Relaxed structures from a DFT study of interstitial Li at the C core of the basal 30° Shockley partial in SiC (P63mc)

They can include metastable forms and reference structures, such as a clean host or a free molecule. Learned potentials proposed many of the starting structures, and made any amorphous part.

The defect in the dipole's cell (C448LiSi448, charge -1), relaxed in r2SCAN:
897
Lattice="19.1785 -20.1684 -0.681 18.2296 20.1684 0.7312 0 0 12.3107" pbc="T T T"
Si 11.89 0.256 0.045
Si 20.822 -2.199 0.133
C 15.435 -0.332 0.07
C 17.265 -17.956 0.192
Si 20.828 -17.33 0.197
C 20.901 -5.354 0.241
Si 19.109 -4.728 0.228
C 19.059 -2.834 0.158
C 24.434 -2.8 0.184
Si 15.512 -2.221 0.185
Si 26.21 -2.137 0.196
C 15.55 -15.434 0.286
C 20.882 -15.44 0.25
Si 19.111 -14.808 0.26
C 19.139 -12.912 0.291
C 24.502 -12.928 0.315
Si 15.585 -12.289 0.325
Si 20.925 -12.289 0.292
C 15.595 -10.407 0.324
C 20.933 -10.398 0.303
Si 17.371 -9.773 0.302
Si 22.715 -9.764 0.324
C 17.368 -7.882 0.283
C 22.708 -7.861 0.318
Si 15.588 -7.264 0.297
Si 20.92 -7.244 0.283
C 15.575 -5.381 0.268
Si 13.796 -4.765 0.308
Si 24.475 -4.697 0.278
C 13.774 -2.876 0.263
C 13.805 -12.904 0.364
C 10.257 -10.393 0.428
C 26.289 -10.405 0.385
Si 12.038 -9.777 0.375
C 12.036 -7.9 0.355
Si 10.252 -7.297 0.417
Si 26.286 -7.213 0.392
C 10.249 -5.438 0.42
C 26.282 -5.3 0.359
Si 10.269 -2.325 0.372
Si 28.072 -9.771 0.452
C 28.067 -7.856 0.477
Si 8.485 -4.784 0.505
Si 29.895 -4.7 0.543
C 31.673 -5.351 0.597
C 8.493 -2.905 0.553
C 29.939 -2.802 0.603
C 3.206 -2.847 0.666
Si 4.983 -2.219 0.655
Si 31.753 -2.192 0.69
C 5.026 -0.327 0.743
Si 8.694 0.213 0.686
C 31.878 -0.297 0.837
Si 3.298 0.314 0.773
Si 35.416 0.321 0.838
Si 30.142 0.344 0.91
C 3.413 2.206 0.875
Si 7.053 2.774 0.948
C 8.851 2.104 1.006
C 30.202 2.243 1.025
Si 33.737 2.846 0.961
C 7.091 4.68 1
Si 5.305 5.334 0.967
Si 7.114 7.857 1.043
Si 28.48 2.972 1.142
Si 10.702 5.293 1.126
Si 32.016 5.375 1.069
C 10.692 7.212 1.125
C 28.491 4.828 1.163
Si 26.71 5.421 1.241
C 26.709 7.297 1.232
Si 12.474 7.851 1.206
Si 28.488 7.905 1.173
C 12.466 9.754 1.216
Si 24.927 10.4 1.229
C 24.928 12.279 1.226
Si 12.473 12.922 1.248
C 25.001 2.253 1.315
Si 12.54 2.793 1.348
C 12.507 4.692 1.252
C 23.184 4.753 1.322
Si 16.078 5.348 1.328
Si 21.405 5.373 1.343
C 16.054 7.246 1.284
C 21.385 7.265 1.31
Si 17.829 7.876 1.304
Si 23.154 7.898 1.285
C 17.819 9.765 1.293
C 23.15 9.776 1.267
Si 14.249 10.389 1.262
Si 19.597 10.399 1.293
C 14.253 12.291 1.282
C 19.603 12.292 1.301
Si 17.828 12.915 1.309
Si 23.158 12.909 1.272
C 17.85 14.804 1.341
C 23.169 14.789 1.303
Si 16.08 15.438 1.339
Si 21.406 15.431 1.339
Si 25.076 0.353 1.437
C 14.36 2.192 1.413
C 19.712 2.216 1.428
Si 17.921 2.836 1.427
Si 23.226 2.865 1.372
C 17.869 4.727 1.358
C 16.128 17.333 1.401
Si 17.918 17.964 1.419
C 23.347 -0.297 1.527
Si 19.811 0.321 1.536
C 17.993 19.859 1.497
C 12.755 -0.356 1.63
C 18.065 -0.32 1.577
Si 14.492 0.294 1.574
C 19.924 -17.958 1.722
Si 18.163 -17.328 1.74
C 16.402 -2.845 1.732
C 21.734 -2.823 1.694
Si 18.155 -2.209 1.686
Si 23.503 -2.182 1.689
C 18.212 -15.438 1.794
Si 16.445 -14.804 1.824
Si 21.79 -14.813 1.798
C 21.817 -12.914 1.829
Si 18.251 -12.289 1.835
C 18.261 -10.402 1.84
Si 20.04 -9.768 1.839
C 14.703 -7.889 1.845
C 20.033 -7.872 1.824
Si 18.25 -7.252 1.816
C 18.23 -5.365 1.779
C 23.584 -5.335 1.819
Si 16.445 -4.737 1.792
Si 21.784 -4.718 1.775
C 27.208 -2.722 1.816
Si 12.852 -2.242 1.785
C 16.47 -12.912 1.855
Si 12.924 -12.274 1.914
Si 23.607 -12.296 1.852
C 12.929 -10.399 1.907
C 23.61 -10.397 1.869
Si 14.706 -9.774 1.866
Si 25.395 -9.762 1.914
C 25.389 -7.849 1.92
Si 12.924 -7.275 1.881
Si 23.599 -7.231 1.861
C 12.917 -5.403 1.862
Si 11.141 -4.787 1.927
Si 27.192 -4.655 1.904
C 11.129 -2.921 1.906
Si 9.365 -9.773 1.977
C 9.362 -7.9 1.966
Si 7.59 -7.272 2.025
Si 28.966 -7.226 2.034
C 7.595 -5.4 2.048
C 28.976 -5.319 2.051
Si 5.835 -4.748 2.107
Si 7.637 -2.237 2.125
Si 29.052 -2.16 2.144
Si 32.581 -4.723 2.16
C 5.856 -2.862 2.163
C 32.63 -2.825 2.228
Si 2.342 -2.208 2.219
C 7.683 -0.358 2.195
Si 34.429 -2.201 2.267
C 2.405 -0.313 2.298
Si 0.658 0.319 2.319
Si 5.963 0.291 2.275
Si 27.636 0.551 2.347
C 34.517 -0.306 2.367
Si 32.76 0.33 2.402
C 6.106 2.18 2.448
Si 4.337 2.824 2.432
C 29.274 -0.293 2.454
C 32.843 2.22 2.496
C 4.388 4.717 2.489
Si 9.802 2.713 2.62
Si 31.091 2.862 2.566
C 9.797 4.645 2.627
C 31.124 4.751 2.615
Si 8.007 5.302 2.562
C 8.009 7.22 2.586
C 27.621 2.369 2.705
Si 29.37 5.42 2.694
C 29.377 7.296 2.704
Si 9.794 7.846 2.654
C 9.788 9.755 2.68
Si 11.57 10.39 2.746
Si 25.853 2.919 2.825
C 25.829 4.792 2.798
Si 13.395 5.327 2.801
Si 24.055 5.398 2.845
C 13.377 7.232 2.761
C 24.044 7.282 2.821
Si 15.155 7.865 2.811
Si 20.494 7.885 2.846
Si 25.818 7.905 2.778
C 15.145 9.759 2.807
C 20.486 9.771 2.83
C 25.816 9.777 2.76
Si 16.926 10.394 2.829
Si 22.263 10.404 2.811
C 11.57 12.3 2.772
C 16.932 12.291 2.843
C 22.267 12.291 2.813
Si 15.153 12.914 2.831
Si 20.495 12.915 2.841
C 11.64 2.162 2.876
C 22.36 2.23 2.93
Si 15.239 2.82 2.949
C 15.194 4.714 2.867
C 20.53 4.737 2.893
Si 18.747 5.361 2.89
C 18.723 7.256 2.85
C 15.177 14.807 2.863
C 20.514 14.801 2.873
Si 18.748 15.436 2.89
C 18.789 17.329 2.947
C 26.057 -0.247 2.99
Si 22.449 0.335 3.046
C 17.043 2.207 2.975
Si 20.58 2.848 2.952
C 15.399 -0.33 3.137
C 20.705 -0.311 3.093
Si 11.794 0.259 3.135
Si 17.145 0.31 3.094
C 19.055 -2.834 3.239
Si 20.817 -2.199 3.213
C 10.199 -0.483 3.218
C 17.266 -17.956 3.27
Si 20.832 -17.332 3.273
C 20.884 -15.441 3.327
Si 19.112 -14.808 3.338
C 15.565 -5.374 3.344
C 20.899 -5.354 3.321
Si 19.106 -4.728 3.307
C 13.743 -2.859 3.331
C 24.451 -2.787 3.261
Si 15.488 -2.217 3.258
Si 26.238 -2.118 3.28
C 15.551 -15.434 3.363
C 13.806 -12.903 3.442
C 19.14 -12.913 3.369
C 24.5 -12.925 3.393
Si 15.585 -12.286 3.402
Si 20.925 -12.29 3.369
C 15.593 -10.403 3.401
C 20.932 -10.398 3.38
Si 17.369 -9.77 3.379
Si 22.715 -9.764 3.401
C 12.034 -7.89 3.432
C 17.363 -7.878 3.36
C 22.707 -7.863 3.395
Si 15.583 -7.257 3.374
Si 20.92 -7.244 3.362
C 26.284 -5.3 3.435
Si 13.781 -4.748 3.381
Si 24.481 -4.69 3.355
Si 10.236 -2.254 3.445
C 10.258 -10.389 3.506
C 26.289 -10.404 3.462
Si 12.037 -9.77 3.452
Si 28.072 -9.77 3.529
Si 10.255 -7.274 3.488
Si 26.286 -7.213 3.469
C 10.252 -5.407 3.486
C 28.068 -7.856 3.554
Si 8.483 -4.769 3.579
Si 29.894 -4.701 3.626
C 8.48 -2.904 3.629
C 31.672 -5.351 3.675
C 3.214 -2.844 3.741
C 29.935 -2.804 3.693
Si 4.996 -2.218 3.723
Si 31.747 -2.188 3.775
C 5.053 -0.325 3.803
Si 8.661 0.237 3.752
Si 3.315 0.313 3.843
C 31.858 -0.293 3.933
Si 35.419 0.322 3.917
Si 30.101 0.352 4.005
C 3.418 2.204 3.95
Si 7.048 2.787 4.02
Si 33.738 2.847 4.039
Si 5.303 5.338 4.044
C 8.828 2.128 4.081
C 30.204 2.241 4.109
C 7.084 4.689 4.076
Si 32.018 5.376 4.147
Si 7.113 7.857 4.119
Si 28.475 2.929 4.229
C 28.486 4.804 4.245
Si 10.7 5.293 4.199
C 10.691 7.213 4.202
C 12.504 4.691 4.332
Si 26.713 5.417 4.319
C 26.71 7.296 4.31
Si 12.473 7.85 4.284
Si 28.488 7.909 4.251
C 12.466 9.753 4.294
C 23.151 9.777 4.344
Si 14.249 10.388 4.34
Si 24.928 10.403 4.306
C 24.929 12.283 4.302
Si 12.472 12.921 4.326
Si 23.16 12.912 4.348
C 25.001 2.262 4.39
Si 12.532 2.789 4.421
Si 23.226 2.867 4.446
C 17.867 4.725 4.436
C 23.184 4.755 4.399
Si 16.076 5.346 4.405
Si 21.406 5.374 4.419
C 16.053 7.245 4.362
C 21.385 7.266 4.387
Si 17.828 7.875 4.382
Si 23.155 7.899 4.362
C 17.819 9.765 4.371
Si 19.597 10.399 4.371
C 14.253 12.291 4.36
C 19.603 12.292 4.379
Si 17.828 12.915 4.387
C 17.851 14.804 4.419
C 23.173 14.793 4.377
Si 16.081 15.438 4.417
Si 21.41 15.433 4.415
Si 25.115 0.37 4.498
C 14.356 2.194 4.494
C 19.708 2.216 4.506
Si 17.917 2.834 4.504
C 16.129 17.333 4.479
Si 17.92 17.964 4.497
C 23.367 -0.289 4.586
Si 19.8 0.32 4.613
C 17.996 19.859 4.578
C 12.755 -0.342 4.726
C 18.048 -0.32 4.652
Si 14.477 0.296 4.659
C 19.929 -17.959 4.799
Si 18.165 -17.329 4.818
C 16.385 -2.841 4.808
C 21.738 -2.82 4.769
Si 18.143 -2.208 4.762
Si 23.508 -2.174 4.761
C 18.213 -15.439 4.872
Si 16.445 -14.805 4.902
Si 21.79 -14.813 4.876
C 16.47 -12.912 4.933
C 21.817 -12.914 4.907
Si 18.251 -12.289 4.913
Si 23.606 -12.294 4.929
C 18.26 -10.401 4.918
C 23.61 -10.396 4.947
Si 14.705 -9.77 4.944
Si 20.039 -9.767 4.916
C 14.7 -7.884 4.923
C 20.031 -7.871 4.902
Si 18.246 -7.25 4.893
Si 23.599 -7.231 4.937
C 12.911 -5.393 4.939
C 18.224 -5.363 4.857
C 23.585 -5.335 4.893
Si 16.436 -4.734 4.868
Si 21.786 -4.716 4.851
C 27.199 -2.732 4.897
Si 12.836 -2.223 4.864
Si 12.924 -12.271 4.991
C 12.929 -10.394 4.984
Si 25.395 -9.761 4.992
C 9.367 -7.886 5.04
C 25.39 -7.848 4.998
Si 12.921 -7.266 4.958
Si 11.135 -4.771 5.006
Si 27.19 -4.659 4.982
C 11.114 -2.914 4.988
Si 9.367 -9.764 5.053
Si 7.591 -7.268 5.1
Si 28.966 -7.227 5.112
C 7.595 -5.398 5.124
C 28.974 -5.323 5.13
Si 5.836 -4.746 5.183
Si 32.583 -4.724 5.237
C 5.855 -2.861 5.242
Si 7.63 -2.235 5.192
Si 29.022 -2.148 5.223
C 32.635 -2.828 5.304
Si 2.353 -2.207 5.296
Si 34.432 -2.201 5.344
C 7.665 -0.35 5.266
Si 5.958 0.298 5.35
C 2.427 -0.313 5.378
C 34.524 -0.306 5.442
Si 0.67 0.318 5.398
C 29.162 -0.263 5.515
Si 32.772 0.331 5.471
C 6.102 2.188 5.524
Si 4.336 2.827 5.508
C 32.846 2.221 5.573
Si 31.096 2.864 5.64
C 4.387 4.72 5.566
Si 8.002 5.307 5.637
Si 9.79 2.729 5.686
C 9.794 4.654 5.704
C 31.126 4.752 5.691
C 8.007 7.223 5.664
Si 9.794 7.845 5.732
C 27.592 2.373 5.778
Si 29.372 5.423 5.763
C 13.376 7.229 5.84
C 29.378 7.298 5.778
C 9.788 9.754 5.758
C 25.818 9.781 5.836
Si 11.57 10.39 5.824
Si 25.839 2.93 5.899
C 15.192 4.713 5.947
C 25.823 4.799 5.877
Si 13.392 5.323 5.88
Si 24.052 5.402 5.922
C 18.723 7.256 5.927
C 24.044 7.286 5.899
Si 15.154 7.863 5.889
Si 20.495 7.885 5.924
Si 25.819 7.908 5.854
C 15.144 9.758 5.885
C 20.487 9.771 5.908
Si 16.926 10.393 5.907
Si 22.263 10.405 5.888
C 11.57 12.299 5.85
C 16.932 12.29 5.921
C 22.268 12.293 5.89
Si 15.153 12.914 5.909
Si 20.496 12.917 5.918
C 15.178 14.806 5.94
C 20.517 14.803 5.95
C 25.95 -0.285 6.046
C 11.625 2.162 5.956
C 22.364 2.23 6.006
Si 15.235 2.819 6.027
Si 20.581 2.847 6.028
C 20.531 4.736 5.97
Si 18.747 5.36 5.966
Si 18.75 15.437 5.967
C 18.795 17.331 6.026
Si 22.46 0.336 6.113
Si 27.591 0.555 6.141
C 17.039 2.206 6.055
C 15.39 -0.33 6.225
C 20.713 -0.311 6.163
Si 11.784 0.264 6.231
Si 17.14 0.31 6.175
C 17.266 -17.957 6.348
C 19.056 -2.834 6.311
C 24.435 -2.8 6.34
Si 15.479 -2.216 6.339
Si 20.82 -2.199 6.286
Si 20.835 -17.334 6.351
C 15.551 -15.434 6.441
C 20.886 -15.442 6.405
Si 19.113 -14.809 6.415
C 19.14 -12.913 6.446
Si 20.926 -12.29 6.447
C 17.361 -7.877 6.438
Si 20.92 -7.244 6.438
C 15.558 -5.371 6.423
C 20.899 -5.353 6.396
Si 19.106 -4.728 6.382
Si 24.475 -4.697 6.433
C 13.726 -2.853 6.417
Si 26.21 -2.137 6.352
C 13.806 -12.903 6.519
C 24.498 -12.923 6.471
Si 15.584 -12.286 6.479
C 15.592 -10.401 6.478
C 20.933 -10.398 6.458
C 26.288 -10.404 6.541
Si 12.037 -9.768 6.529
Si 17.369 -9.769 6.457
Si 22.715 -9.763 6.479
C 12.033 -7.886 6.51
C 22.708 -7.861 6.473
Si 15.58 -7.255 6.452
Si 26.286 -7.213 6.548
C 26.282 -5.3 6.514
Si 13.774 -4.742 6.46
Si 10.23 -2.271 6.52
C 10.203 -0.467 6.52
C 10.258 -10.388 6.582
Si 28.072 -9.77 6.607
C 28.067 -7.857 6.633
Si 10.256 -7.267 6.568
C 10.252 -5.394 6.573
Si 8.478 -4.772 6.655
Si 29.895 -4.7 6.699
C 8.474 -2.903 6.706
C 31.673 -5.351 6.752
C 3.222 -2.842 6.822
C 29.939 -2.802 6.759
Si 5.006 -2.217 6.804
Si 31.752 -2.192 6.845
Si 8.618 0.288 6.765
C 5.09 -0.324 6.901
Si 3.334 0.311 6.931
C 31.878 -0.297 6.992
Si 35.418 0.321 6.994
C 3.424 2.203 7.03
Si 30.141 0.344 7.065
C 8.813 2.149 7.15
Si 7.037 2.802 7.095
Si 33.738 2.846 7.117
Si 5.299 5.342 7.121
C 30.201 2.243 7.18
C 7.079 4.697 7.154
Si 32.017 5.376 7.225
Si 7.112 7.858 7.197
Si 28.48 2.973 7.297
C 28.491 4.828 7.318
Si 10.697 5.289 7.277
C 10.69 7.209 7.281
Si 28.489 7.908 7.327
C 12.5 4.682 7.415
Si 26.711 5.423 7.396
C 16.054 7.246 7.439
C 26.709 7.299 7.387
Si 12.473 7.85 7.362
Si 23.155 7.899 7.44
C 12.465 9.753 7.372
C 17.819 9.765 7.448
C 23.151 9.778 7.422
Si 14.249 10.388 7.417
Si 19.597 10.4 7.448
Si 24.928 10.403 7.383
C 14.253 12.29 7.438
C 24.93 12.283 7.378
Si 12.472 12.921 7.404
Si 23.16 12.913 7.425
C 25.001 2.253 7.47
Si 12.524 2.777 7.501
Si 23.226 2.866 7.526
C 17.869 4.726 7.512
C 23.185 4.754 7.477
Si 16.078 5.348 7.481
Si 21.406 5.373 7.497
C 21.386 7.266 7.465
Si 17.829 7.876 7.459
C 19.603 12.293 7.456
Si 17.828 12.915 7.464
C 17.851 14.805 7.496
C 23.176 14.795 7.456
Si 16.08 15.438 7.495
Si 21.412 15.434 7.493
Si 25.076 0.353 7.592
C 14.35 2.188 7.576
C 19.711 2.216 7.581
Si 17.921 2.836 7.579
C 16.129 17.334 7.556
Si 17.92 17.964 7.574
C 18.063 -0.321 7.722
C 23.347 -0.297 7.68
Si 19.809 0.32 7.685
C 17.997 19.859 7.653
C 21.734 -2.823 7.848
Si 18.15 -2.209 7.835
Si 23.503 -2.182 7.843
Si 14.479 0.292 7.754
C 19.928 -17.959 7.876
Si 18.165 -17.329 7.895
C 18.214 -15.439 7.949
C 18.227 -5.364 7.933
Si 16.44 -4.737 7.943
Si 21.784 -4.718 7.929
C 16.394 -2.845 7.878
C 12.73 -0.352 7.855
Si 16.446 -14.805 7.979
Si 21.791 -14.815 7.954
C 16.471 -12.912 8.009
C 21.817 -12.915 7.985
Si 18.252 -12.289 7.989
Si 23.606 -12.294 8.007
C 18.26 -10.401 7.994
C 23.61 -10.396 8.025
Si 14.703 -9.77 8.021
Si 20.039 -9.767 7.993
C 14.697 -7.882 8.001
C 20.032 -7.871 7.979
Si 12.916 -7.264 8.037
Si 18.248 -7.251 7.97
Si 23.599 -7.231 8.016
C 12.899 -5.383 8.021
C 23.584 -5.335 7.974
C 27.208 -2.722 7.971
Si 12.835 -2.231 7.967
Si 12.924 -12.273 8.068
C 12.928 -10.396 8.06
Si 9.366 -9.769 8.128
Si 25.395 -9.762 8.07
C 9.364 -7.893 8.114
C 25.389 -7.848 8.076
Si 11.119 -4.761 8.106
Si 27.192 -4.655 8.059
C 11.073 -2.861 8.138
Si 7.59 -7.274 8.178
Si 28.966 -7.226 8.189
C 7.596 -5.402 8.203
C 28.976 -5.319 8.206
Si 5.836 -4.75 8.264
Si 32.581 -4.723 8.315
C 5.865 -2.858 8.329
Si 7.646 -2.261 8.287
Si 29.051 -2.16 8.299
C 32.63 -2.825 8.383
Si 2.349 -2.207 8.372
Si 34.429 -2.201 8.422
Li 9.926 -0.714 8.388
C 7.786 -0.353 8.401
C 2.421 -0.313 8.449
C 34.516 -0.306 8.521
Si 0.667 0.318 8.471
Si 6.011 0.289 8.456
Si 27.636 0.551 8.502
C 29.273 -0.293 8.61
Si 32.759 0.33 8.557
C 6.116 2.181 8.607
Si 4.34 2.821 8.589
C 4.39 4.716 8.645
C 32.843 2.22 8.651
Si 31.091 2.862 8.721
Si 7.999 5.307 8.716
C 8.008 7.221 8.742
Si 9.773 2.719 8.775
C 9.791 4.643 8.785
C 31.124 4.751 8.769
Si 29.37 5.42 8.849
Si 9.794 7.846 8.809
C 9.788 9.754 8.836
C 27.621 2.369 8.86
C 13.377 7.231 8.916
C 29.377 7.296 8.858
Si 25.819 7.906 8.932
C 25.817 9.78 8.914
Si 11.57 10.39 8.901
C 11.57 12.3 8.928
Si 25.853 2.919 8.98
C 15.195 4.714 9.022
C 20.531 4.737 9.048
C 25.829 4.792 8.953
Si 13.396 5.326 8.953
Si 18.748 5.361 9.044
Si 24.055 5.399 9
C 18.723 7.256 9.005
C 24.045 7.283 8.976
Si 15.155 7.864 8.966
Si 20.495 7.885 9.001
C 15.145 9.759 8.962
C 20.487 9.771 8.985
Si 16.926 10.394 8.984
Si 22.263 10.404 8.965
C 16.932 12.291 8.998
C 22.268 12.292 8.967
Si 15.153 12.914 8.986
Si 20.496 12.916 8.995
C 15.177 14.807 9.018
C 20.516 14.803 9.026
Si 18.749 15.437 9.044
C 26.056 -0.247 9.145
C 11.615 2.137 9.053
C 17.047 2.207 9.129
C 22.361 2.23 9.084
Si 15.244 2.822 9.101
Si 20.581 2.848 9.106
C 18.794 17.33 9.102
C 20.707 -0.311 9.243
Si 17.166 0.311 9.244
Si 22.45 0.335 9.199
C 15.432 -0.334 9.288
C 17.266 -17.956 9.424
Si 20.832 -17.333 9.429
C 19.056 -2.834 9.388
C 24.451 -2.787 9.416
Si 15.503 -2.222 9.411
Si 20.818 -2.199 9.365
Si 26.237 -2.118 9.435
Si 11.866 0.267 9.45
C 15.551 -15.434 9.517
C 20.885 -15.441 9.483
Si 19.112 -14.809 9.493
C 19.14 -12.913 9.524
C 24.499 -12.924 9.548
Si 20.925 -12.29 9.525
C 20.933 -10.398 9.535
Si 17.371 -9.772 9.534
C 17.366 -7.88 9.515
Si 15.586 -7.262 9.53
Si 20.92 -7.244 9.516
C 15.57 -5.379 9.499
C 20.899 -5.354 9.475
Si 13.789 -4.761 9.537
Si 19.107 -4.729 9.46
Si 24.481 -4.69 9.51
C 13.757 -2.874 9.487
C 13.806 -12.904 9.596
Si 15.585 -12.288 9.555
C 15.594 -10.405 9.554
C 26.288 -10.404 9.618
Si 12.038 -9.775 9.606
Si 22.715 -9.764 9.557
C 12.035 -7.896 9.588
C 22.707 -7.863 9.551
Si 10.253 -7.29 9.643
Si 26.286 -7.213 9.624
C 26.284 -5.3 9.59
C 10.257 -10.39 9.659
Si 28.072 -9.77 9.684
C 28.068 -7.856 9.71
C 10.248 -5.424 9.654
Si 8.471 -4.802 9.747
C 31.672 -5.351 9.83
Si 29.894 -4.701 9.781
C 8.467 -2.93 9.82
C 29.935 -2.804 9.849
Si 10.246 -2.415 9.823
C 3.214 -2.844 9.898
Si 4.994 -2.219 9.885
Si 31.747 -2.188 9.93
C 5.068 -0.325 9.965
Si 3.321 0.312 9.998
C 31.858 -0.293 10.088
Si 8.561 0.276 10.076
Si 35.419 0.321 10.069
C 3.421 2.203 10.107
Si 30.101 0.352 10.16
Si 7.03 2.802 10.186
Si 33.738 2.847 10.193
C 7.081 4.695 10.235
Si 5.299 5.341 10.201
C 10.219 -0.537 10.33
C 8.812 2.14 10.258
C 30.204 2.241 10.264
Si 32.018 5.376 10.301
Si 7.112 7.857 10.276
Si 28.475 2.929 10.384
C 28.486 4.804 10.4
Si 10.7 5.291 10.355
C 10.692 7.21 10.357
Si 12.474 7.85 10.439
Si 28.487 7.908 10.405
C 12.465 9.753 10.449
C 25.001 2.262 10.545
C 12.507 4.69 10.485
Si 26.713 5.416 10.474
C 16.055 7.246 10.516
C 21.385 7.266 10.542
C 26.71 7.295 10.465
Si 17.829 7.876 10.537
Si 23.155 7.898 10.517
C 17.819 9.765 10.526
C 23.15 9.777 10.499
Si 14.249 10.388 10.495
Si 19.597 10.399 10.526
Si 24.927 10.402 10.461
C 14.253 12.29 10.515
C 19.603 12.292 10.533
C 24.929 12.282 10.457
Si 12.472 12.921 10.481
Si 17.828 12.915 10.542
Si 23.159 12.91 10.503
C 23.172 14.792 10.533
C 14.367 2.19 10.647
Si 12.542 2.798 10.582
Si 23.226 2.867 10.601
C 17.869 4.727 10.59
C 23.184 4.754 10.554
Si 16.079 5.348 10.559
Si 21.406 5.374 10.574
C 17.851 14.804 10.573
Si 16.08 15.438 10.572
Si 21.409 15.432 10.571
C 16.129 17.333 10.632
Si 17.919 17.964 10.65
C 23.367 -0.288 10.741
Si 25.115 0.37 10.653
C 19.713 2.216 10.66
Si 17.923 2.836 10.658
C 17.996 19.859 10.727
C 18.065 -0.32 10.806
Si 14.56 0.294 10.815
Si 19.81 0.32 10.767
C 21.737 -2.82 10.923
Si 18.155 -2.209 10.915
Si 23.508 -2.174 10.916
C 12.87 -0.374 10.904
C 19.925 -17.959 10.954
Si 18.163 -17.329 10.972
C 18.212 -15.439 11.027
Si 21.789 -14.812 11.033
Si 18.25 -7.253 11.048
C 18.23 -5.366 11.011
C 23.585 -5.335 11.048
Si 16.445 -4.739 11.022
Si 21.786 -4.716 11.006
C 16.401 -2.847 10.959
Si 12.895 -2.27 11.038
Si 16.445 -14.805 11.057
C 16.47 -12.912 11.087
C 21.817 -12.913 11.063
Si 12.925 -12.274 11.145
Si 18.251 -12.29 11.067
Si 23.607 -12.296 11.086
C 12.93 -10.399 11.138
C 18.26 -10.402 11.072
C 23.611 -10.397 11.103
Si 14.71 -9.779 11.099
Si 20.04 -9.768 11.071
Si 25.395 -9.762 11.148
C 14.711 -7.898 11.079
C 20.033 -7.873 11.057
Si 12.935 -7.293 11.115
Si 23.599 -7.231 11.092
C 12.938 -5.431 11.098
Si 27.189 -4.659 11.137
C 27.199 -2.732 11.052
Si 9.365 -9.774 11.208
C 9.363 -7.9 11.195
C 25.39 -7.848 11.153
Si 11.163 -4.862 11.186
C 11.195 -3.036 11.216
Si 7.588 -7.279 11.261
Si 28.966 -7.227 11.267
C 7.589 -5.409 11.289
C 28.974 -5.322 11.285
Si 5.828 -4.755 11.345
Si 32.583 -4.724 11.392
C 5.839 -2.87 11.407
Si 7.602 -2.252 11.378
Si 29.022 -2.148 11.378
C 32.635 -2.828 11.458
Si 2.345 -2.208 11.451
Si 34.432 -2.201 11.498
C 7.612 -0.364 11.507
C 2.414 -0.313 11.524
Si 0.662 0.318 11.548
Si 5.922 0.298 11.546
C 34.524 -0.306 11.595
Si 32.772 0.331 11.626
C 29.162 -0.263 11.67
C 6.096 2.186 11.688
C 32.846 2.221 11.728
Si 4.33 2.829 11.67
C 4.386 4.72 11.723
Si 31.095 2.864 11.795
C 31.126 4.752 11.846
Si 8.005 5.304 11.797
C 8.009 7.22 11.82
C 27.592 2.373 11.933
Si 9.802 2.728 11.859
C 9.799 4.648 11.863
Si 29.371 5.422 11.918
C 29.377 7.297 11.933
Si 9.795 7.845 11.887
C 9.788 9.754 11.913
C 25.823 4.798 12.033
Si 13.398 5.329 12.034
C 13.377 7.232 11.993
Si 15.156 7.865 12.043
Si 25.818 7.905 12.01
C 15.145 9.759 12.04
C 25.815 9.777 11.992
Si 11.57 10.39 11.979
Si 22.263 10.403 12.043
C 11.57 12.299 12.005
C 22.268 12.291 12.045
C 10.26 -0.528 12.054
C 11.648 2.151 12.109
Si 25.838 2.929 12.055
C 15.196 4.715 12.1
C 20.531 4.736 12.126
Si 18.748 5.361 12.122
Si 24.052 5.401 12.078
C 18.723 7.256 12.083
C 24.042 7.284 12.054
Si 20.495 7.885 12.079
C 20.487 9.771 12.063
Si 16.926 10.394 12.062
C 16.932 12.291 12.076
Si 15.153 12.914 12.064
Si 20.496 12.916 12.073
C 15.178 14.806 12.095
C 20.515 14.801 12.104
Si 18.748 15.436 12.122
C 25.95 -0.285 12.202
C 17.048 2.207 12.208
C 22.365 2.23 12.162
Si 15.246 2.823 12.182
Si 20.582 2.847 12.184
C 18.79 17.33 12.179
C 20.715 -0.311 12.322
Si 17.168 0.311 12.333
Si 22.462 0.336 12.27
Si 27.591 0.555 12.296
